Calculated properties

Crystal & Case & Theory & Remark & Result \\
\hline
charge-compensated Gd-doped tetragonal Hf0.5Zr0.5O2 (P42/nmc) with Gd on 6.25% of cation sites and vacancies on 1.56% of O sites & clamped to the polar phase's (001) plane at -2% biaxial strain, in its own lowest orientation, one quasi-random Hf15Zr15Gd2O63 cell & r2SCAN+rVV10 & - & effective coordination number of Gd 7.8; mean bond length of Gd 2.344 Å; effective coordination number of Hf 6.3; mean bond length of Hf 2.112 Å; effective coordination number of Zr 6.9; mean bond length of Zr 2.156 Å \\
charge-compensated Gd-doped tetragonal ZrO2 (P42/nmc) with Gd on 6.25% of cation sites and vacancies on 1.56% of O sites & clamped to the polar phase's (111) plane at +2% biaxial strain, in its own lowest orientation, one quasi-random Zr30Gd2O63 cell & r2SCAN+rVV10 & the tetragonal cell is distorted, and is tetragonal only on average & effective coordination number of Gd 7.6; mean bond length of Gd 2.359 Å; effective coordination number of Zr 6.4; mean bond length of Zr 2.149 Å; effective coordination number of O 3.3; mean bond length of O 2.158 Å \\
charge-compensated Gd-doped tetragonal HfO2 (P42/nmc) with Gd on 12.5% of cation sites and vacancies on 3.12% of O sites & clamped to the polar phase's (111) plane at -2% biaxial strain, in its own lowest orientation, one quasi-random Hf28Gd4O62 cell & r2SCAN+rVV10 & the tetragonal cell is distorted, and is tetragonal only on average & effective coordination number of Gd 7.7; mean bond length of Gd 2.353 Å; effective coordination number of Hf 6.7; mean bond length of Hf 2.129 Å; effective coordination number of O 3.5; mean bond length of O 2.149 Å \\